First-principles data

[r2SCAN+rVV10] polar orthorhombic (Pca21) ZrO2 with Dy on 6.25% of the cation sites and compensating vacancies on 1.56% of the O sites, stress-free, one quasi-random Zr30Dy2O63 cell, single domain, axis 1 the long one and 3 along the polarization as counted from fluorite (remark: not checked against measurements): piezoelectric constant e33 = -1.55 C/m², piezoelectric constant e31 = -1.29 C/m², piezoelectric constant e32 = -1.82 C/m², piezoelectric constant e15 = -0.18 C/m², piezoelectric constant e24 = 0.71 C/m²
[r2SCAN+rVV10] wurtzite AlN doped with 25% Gd on the cation sites, fully relaxed, single Al36Gd12N48 SQS, single domain (remark: not checked against measurements): piezoelectric constant e33 = 1.70 C/m², piezoelectric constant e31 = -0.72 C/m², piezoelectric constant e15 = -0.45 C/m², piezoelectric constant e31,f of a clamped film = -1.44 C/m²
[DFT (r2SCAN)] polar orthorhombic (Pca21) Hf0.5Zr0.5O2 with Ge on 6.25% of the cation sites, (001) film at -3% biaxial strain, one quasi-random Hf15Zr15Ge2O64 cell, single domain, axis 1 the long one and 3 along the polarization as counted from fluorite (remark: not checked against measurements; functionals disagree widely): piezoelectric constant e33 = -0.27 C/m²
[DFT-PBEsol] Sc-doped polar orthorhombic (Pca2_1) HfO2 with Sc on 6.25% of cation sites, compensating vacancies on 1.56% and uncompensated vacancies on 3.12% of the O sites, zero stress, single Hf30Sc2O61 SQS, single domain, axis 1 ∥ long axis, axis 3 ∥ P (fluorite reference) (remark: not checked against measurements): piezoelectric constant e33 = -1.46 C/m², piezoelectric constant e31 = -1.31 C/m², piezoelectric constant e32 = -1.29 C/m², piezoelectric constant e15 = -0.20 C/m², piezoelectric constant e24 = 0.62 C/m²
[DFT (r2SCAN)] polar orthorhombic (Pca21) HfO2 with C on 6.25% of the cation sites, stress-free, one quasi-random Hf30C2O64 cell, single domain, axis 1 the long one and 3 along the polarization as counted from fluorite (remark: not checked against measurements): piezoelectric constant e33 = -0.66 C/m², piezoelectric constant e31 = -1.56 C/m², piezoelectric constant e32 = -1.16 C/m², piezoelectric constant e15 = -0.27 C/m², piezoelectric constant e24 = 0.47 C/m²
[DFT (r2SCAN)] wurtzite Al0.67Sc0.33N doped with 16.7% La on the cation sites, fully relaxed, single Al24Sc16La8N48 SQS, single domain (remark: not checked against measurements): piezoelectric constant e33 = 2.02 C/m², piezoelectric constant e31 = -0.70 C/m², piezoelectric constant e15 = -0.48 C/m², piezoelectric constant e31,f of a clamped film = -1.85 C/m²
[DFT (r2SCAN)] polar orthorhombic (Pca21) Hf0.5Zr0.5O2 with Ba on 6.25% of the cation sites and Ta on 12.5% of the cation sites, stress-free, one quasi-random Hf13Zr13Ta4Ba2O64 cell, single domain, axis 1 the long one and 3 along the polarization as counted from fluorite (remark: not checked against measurements): piezoelectric constant e33 = -1.63 C/m², piezoelectric constant e31 = -2.85 C/m², piezoelectric constant e32 = -2.30 C/m², piezoelectric constant e15 = -0.42 C/m², piezoelectric constant e24 = 0.54 C/m²
[hybrid DFT (HSE06)] wurtzite Al0.75Sc0.25N doped with 2.08% Y on the cation sites, fully relaxed, single Al35Sc12YN48 SQS, single domain (remark: not checked against measurements): piezoelectric constant e33 = 2.25 C/m², piezoelectric constant e31 = -0.71 C/m², piezoelectric constant e15 = -0.29 C/m², piezoelectric constant e31,f of a clamped film = -1.90 C/m²
[hybrid DFT (HSE06)] wurtzite Al0.83Sc0.17N with Gd on 16.7% of the cation sites, stress-free, one quasi-random Al32Sc8Gd8N48 cell, single domain (remark: not checked against measurements): piezoelectric constant e33 = 2.08 C/m², piezoelectric constant e31 = -0.67 C/m², piezoelectric constant e15 = -0.34 C/m², piezoelectric constant e31,f of a clamped film = -1.79 C/m²
[r2SCAN+rVV10] wurtzite GaN doped with 16.7% Lu on the cation sites, (0001) film, biaxial strain ε = -2%, one Ga40Lu8N48 quasirandom cell, no domain walls (remark: not checked against measurements): piezoelectric constant e33 = 0.81 C/m², piezoelectric constant e31 = -0.61 C/m², piezoelectric constant e15 = -0.43 C/m², piezoelectric constant e31,f of a clamped film = -0.91 C/m²
[DFT (r2SCAN)] wurtzite Al0.67Sc0.33N doped with 16.7% Ga on the cation sites, (0001) film, biaxial strain ε = -2%, one Al24Sc16Ga8N48 quasirandom cell, no domain walls (remark: not checked against measurements): piezoelectric constant e33 = 1.54 C/m², piezoelectric constant e31 = -0.72 C/m², piezoelectric constant e15 = -0.39 C/m², piezoelectric constant e31,f of a clamped film = -1.48 C/m²
[DFT (r2SCAN)] wurtzite GaN with Mg on 8.33% of the cation sites and Ti on 8.33% of the cation sites, (0001) film at -2% biaxial strain, one quasi-random Ga40Mg4Ti4N48 cell, single domain (remark: not checked against measurements): piezoelectric constant e33 = 0.60 C/m², piezoelectric constant e31 = -0.59 C/m², piezoelectric constant e15 = -0.35 C/m², piezoelectric constant e31,f of a clamped film = -0.76 C/m²
[hybrid DFT (HSE06)] wurtzite GaN doped with 8.33% Y on the cation sites, fully relaxed, single Ga44Y4N48 SQS, single domain (remark: not checked against measurements): piezoelectric constant e33 = 1.11 C/m², piezoelectric constant e31 = -0.49 C/m², piezoelectric constant e15 = -0.30 C/m², piezoelectric constant e31,f of a clamped film = -0.85 C/m²
[r2SCAN+rVV10] HfO2 (polar orthorhombic Pca2₁) doped with Sc on 6.25% of the cation sublattice and charge-balanced by vacancies on 1.56% of O sites, one Hf30Sc2O63 quasi-random supercell as a single-domain (001) film, equibiaxial strain of -2%, Voigt axes set with 1 on the long axis and 3 on the polarization vector counted from the fluorite structure (remark: not checked against measurements): piezoelectric constant e33 = -0.69 C/m², piezoelectric constant e31 = -0.72 C/m², piezoelectric constant e32 = -1.40 C/m², piezoelectric constant e15 = -0.01 C/m², piezoelectric constant e24 = 0.75 C/m²
[DFT (r2SCAN)] polar orthorhombic (Pca21) ZrO2 with Ba on 6.25% of the cation sites and compensating vacancies on 3.12% of the O sites, (111) film at +2% biaxial strain, one quasi-random Zr30Ba2O62 cell, single domain, axis 1 the long one and 3 along the polarization as counted from fluorite (remark: not checked against measurements; the polar phase is strongly distorted): piezoelectric constant e33 = -2.08 C/m², piezoelectric constant e31 = -1.95 C/m², piezoelectric constant e32 = -2.52 C/m², piezoelectric constant e15 = -0.31 C/m², piezoelectric constant e24 = 0.38 C/m²
[DFT (LDA)] wurtzite ZnO doped with 41.7% Mg on the cation sites, fully relaxed, single Zn28Mg20O48 SQS, single domain (remark: not checked against measurements): piezoelectric constant e33 = 1.50 C/m², piezoelectric constant e31 = -0.68 C/m², piezoelectric constant e15 = -0.49 C/m², piezoelectric constant e31,f of a clamped film = -1.53 C/m²